According to DFT (PBEsol), the (001) surface of CoCu (P2/m) (14.2 Å film) has an electronic DOS in a window of about ±0.2 eV centered on the Fermi energy of 0.922 states/eV per atom, a spin polarization near EF of -64.00 % and a largest atomic spin magnetic moment of 1.731 μ_B.